First-principles data

| crystal | symmetry | functional | ħω_p (Drude) [eV] |
|---|---|---|---|
| cubic Sr2AlRhO6 | Fm-3m, No. 225 | r²SCAN, from the optical spectrum | 2.13 |